Crystal, Space group, Method, Computed band gap Eg [eV], measured
potassium magnesium antimonide (KMgSb), "P4/nmm, no. 129", HSE, 1.9, -
rhombohedral Sb2Te3, R-3m, HSE, 0.3, band gap 0.3 eV (rhombohedral)